First-principles data

| Crystal | Space group | Case | Theory | Average DOS within approximately ±0.2 eV of the Fermi level [states/eV per atom] | Average Fermi velocity [10⁵ m/s] | Elastic strain energy [meV per atom] | σ (uniaxial, tension positive) [GPa] |
|---|---|---|---|---|---|---|---|
| CuCN2 | R-3m, rhombohedral | uniaxial strain ∥ [0001]: -4.5% | PBEsol | 0.462 | 4.082 | 18.64 | -12.91 |